Simulation summary

Crystal  Symmetry  Case  experiment  Theory  Remark  Result
NbCoB2  Pnma  (010) surface, 6.3 Å film  -  HISS  doubtful: it includes the strain energy of another functional's geometry  surface energy 3.7 J m⁻²
PtFeO2  -  film with its surfaces parallel to the (11-20) planes, ~8 Å thick, indexed on the ordered crystal's axes, outermost Fe replaced by Co  -  hybrid DFT (HSE06)  -  largest atomic spin magnetic moment 2.482 μB
rock-salt HfN  Fm-3m  point defect Al_Hf, 1 out of 16  -  MVS  -  N(E) within ~0.4 eV of EF 0.265 states/eV per atom
V3C  Cmcm  Nb substituting for V (15-fold site), 1 in 18  -  SOGGA11  -  N(E) within ~0.4 eV of EF 0.584 states/eV per atom
Ba2Pt2Al  R-3m  -  -  r2SCAN+SOC  -  N(E) within ~0.2 eV of EF 0.679 states/eV per atom
La3ZnO  Imma  point defect V_Zn[0], 30 atoms/cell  -  DFT (PBEsol)  -  N(E) within ~0.4 eV of EF 0.845 states/eV per atom
Mg3Y3AgCuZn  P3  -  -  DFT (r2SCAN)  -  a 7.543 angstrom; lattice parameter c 4.112 angstrom
MgScZrIr  F-43m  (110) surface, 14.1 Å film  -  hybrid DFT (HSE06)  -  calculated energy band gap 0.0 eV
As2Se3  C2/m  point defect Ta_As (6-fold site), 1 out of 12  -  rVV10  -  substitutional energy -0.7 eV
Pd2Sn2Te7Se  P1  -  -  PET-MAD-S 1.6 (machine-learned potential)  -  formation energy from the elements -0.2 eV per atom
Ba2CdH6  I4/mmm  neutral H vacancy (2-fold site), 36-atom cell, from the pure elements  -  SevenNet-0 (machine-learned potential)  -  formation energy -0.3 eV
La2PtSn2  C2/m  -  -  PET-OMAD-S (machine-learned potential)  -  formation energy from the elements -1.0 eV per atom
La4SbSe3  Pmmm  point defect Cl_Se (site 2 of 2), 1 out of 12  -  DFT (r2SCAN)  -  substitutional energy 0.9 eV
Na2Ba2UO2S4  P-1  point defect V_Ba[0], supercell size: 44 atoms, reference: pure elements  -  DFT (PBEsol)  -  formation energy 6.2 eV
Pt2NiCu3  C2/m  (100) slab, slab thickness = 11.7 Å  -  vdW-DF-C09  doubtful: it includes the strain energy of another functional's geometry  surface energy 2.7 J m⁻²
Zr3GeO  Cmcm  (100) surface, 7.0 Å film  -  hybrid DFT (HSE06)  -  calculated energy band gap 0.0 eV
La4Ag3Cu  P4/mmm  (110) slab, slab thickness = 13.1 Å  -  vdW-DF-C09  -  WF 2.2 eV
Ta2W2C3Si  C2/m  (010) slab, slab thickness = 7.7 Å  -  HSE12s  -  N(E) within ~0.2 eV of EF 0.312 states/eV per atom
SrPO3F  P21/c  point defect O_i[0], 24 atoms/cell  -  DFT (r2SCAN)  -  maximum change in position of a host atom 0.695 angstrom
TiNi2Cu  Pmmn  (001) slab, slab thickness = 13.1 Å  -  HLE17  -  WF 4.4 eV
La3Pt3P2  Cmcm  -  -  hybrid DFT (HSE06)  -  N(E) within ~0.4 eV of EF 0.348 states/eV per atom
Ba2PtZn3Ga4  P-4m2  neutral Ga vacancy (site 2 of 3), 30-atom cell, from the pure elements  -  DFT (r2SCAN)  -  formation energy 0.9 eV
rock-salt CdSe  -  -  CdSe (P63mc): band gap = 1.8 eV (295 K)  hybrid DFT (HSE06)  -  calculated widest band gap in the vicinity of the Fermi level 0.285 eV; calculated energy gap between occupied and unoccupied states 0.285 eV
SrAgIn  P-62m  (10-10) slab, slab thickness = 20.2 Å  -  HISS  doubtful: it includes the strain energy of another functional's geometry  surface energy 0.7 J m⁻²